ωB97X-D3(BJ) run on gaseous TiCl3(hmds)⁺, doublet, cation of: (bis(trimethylsilyl)amido)trichlorotitanium finished: distance between the central Ti atom and a coordinating Cl atom = 2.142 Å, r(Ti-N) = 1.983 Å, minimum bond angle θ(Cl–Ti–Cl) = 108 deg, maximum Cl-Ti-Cl angle = 116 deg, smallest Cl–Ti–N bond angle = 105 deg, largest chlorine–titanium–nitrogen bond angle = 113 deg
HSE06 run on AlInP2 in P-4m2, #115, Si on the P site (Si_P) (remark: not checked against measurements) finished: (0/-1) CTL above the VBM = 0.63 eV, (0/-1) CTL below the CBM = 1.64 eV
r2SCAN run on IrAl (CsCl prototype), Σ3 (111)[1-10] symmetric tilt grain boundary, Co on Ir site, 1 solute atom per 0.62 nm² (remark: not checked against measurements) finished: minimum segregation energy over all sites, relative to a substitutional site in bulk IrAl (negative if bound) = 0.35 eV
HSE06 run on cubic Y2O3 in Ia-3, Si on Y's site next to interstitial H, charge +1, spin 1/2, on the Y site with 6 O at a mean 2.28 Å, about C1 symmetry, nucleus: O with 1 Si at 1.66 Å and 3 Y at 2.37 to 2.68 Å, 1.66 Å from the atom with the most spin (remark: this charge is never the stable one) finished: ¹⁷O HFC principal value Aii (lowest in magnitude) = -33.1 MHz, oxygen-17 hyperfine interaction tensor eigenvalue with the middle absolute value = -33.5 MHz, largest-magnitude principal value of the ¹⁷O hyperfine tensor = -58.1 MHz, core-polarisation term of the isotropic ¹⁷O HFCC = 5.91 MHz
HSE06 on r2SCAN+rVV10 geometries run on cubic zinc-blende GaN with 25% of the cations substituted by Be and 25% by Hf, fully relaxed, single Ga24Be12Hf12N48 SQS (remark: this method missed its lab check) finished: calculated energy gap (counting any defect levels) = 3.1 eV
RPBE//rev-vdW-DF2 run on SiH2Cl2* dissociation to SiHCl2* + H* on the (111) face of Si-terminated CoSi2 carrying 3.6 CO per nm², in-plane cell area 1.12 nm² (remark: the reactant is unbound in this method, so this means little) finished: activation energy from the adsorbed reactant = 0.94 eV
DD-r2SCAN run on 4H-carborundum, Al–H defect pair (Al_Si–H_i), quasi-cubic Si site, spin moment 1 μB in charge state -1 and 0 μB in charge state -2 (remark: one charge is never the lowest (negative U); the pair isn't bound at some charges; such barriers missed their lab check, and real ones can be far lower) finished: classical activation energy for electron capture at charge -1, from the CC diagram = 0.26 eV, Marcus barrier for electron capture in charge state -1 = 0.32 eV, Marcus barrier for hole capture in charge state -2 = 0.32 eV
PBEsol on r2SCAN+rVV10 geometries run on metal–ferroelectric–metal stack (P4mm PbZr0.5Ti0.5O3 (001) film, IrAl (001) electrodes with Ir termination, short-circuited), 17 cation planes thick, ending in PbO, ordered alloy, CsCl-type IrAl strained to fit the film, abrupt single-domain model (remark: the same calculation in r2SCAN+rVV10 missed its lab check; the electrode is strained by up to 5.7%; includes any change in the interface's bonding) finished: ΔΦB for electrons (P away from electrode − P toward electrode) = -0.05 eV
r2SCAN + transition-state theory with a kT/h prefactor run on normal Si-O bond close to the Si(001)/Si4O5N2 interface, 1.4 Å into the amorphous Si4O5N2 from interface 1, total charge 0, reaction: among the atoms of Si-O + H2, a step that breaks H-H and forms Si-H and O-H (remark: one path at one site in one model; a more direct path may be much lower; the products have a lower arrangement; not checked against measurements) finished: log10(k_rev/s⁻¹) with zero-point energy correction at 125 °C = 0.1, log10(k_rev/s⁻¹) with zero-point energy correction at 400 °C = 5.5
HSE06 run on α-quartz SiO2 in P3221, C on Si's site next to interstitial K, charge 0, spin 1/2, about C1 symmetry, nucleus: Si with 4 O at 1.60 to 1.62 Å, 2.86 Å from the atom with the most spin finished: Voronoi spin population of the atom = 0.017 electrons, atomic s spin population ρs (PAW sphere) = 0.004 electrons, local p-channel spin population (PAW-sphere projection) = 0.007 electrons, d-orbital spin population in the atom's PAW sphere = 0.004 electrons
r2SCAN+rVV10 + harmonic transition-state theory on rescaled rev-vdW-DF2 geometries and vibrations run on inward hopping of B at the Si termination of tetragonal WSi2(112), 1.2 B atoms/nm², from the lowest-energy site within 2.15 Å below the surface to the lowest-energy site at a depth of 2.15–4.3 Å (remark: not checked against measurements; a lower route may have been missed; the saddle leads to a state with a displaced host atom) finished: common logarithm of the first-order rate constant (s⁻¹) at 200 °C = -0.2, common logarithm of the first-order rate constant (s⁻¹) at 300 °C = 2.1, common logarithm of the first-order rate constant (s⁻¹) at 400 °C = 3.8
rev-vdW-DF2 run on SiH3N(CH3)2 adsorbed on the Si-terminated (011) surface of MnP-type RhSi (axes b < a < c) with 12.6 Si per nm² adsorbed beforehand, in-plane cell area 1.58 nm² (remark: the search may have missed a lower arrangement of the layer) finished: nearest-neighbour N_ads–Si_surf distance = 2.05 Å, d_max(C-N) within the adsorbate = 1.50 Å, internal N-Si bond length of the adsorbate = 1.83 Å, d_max(Si-H) within the adsorbate = 1.49 Å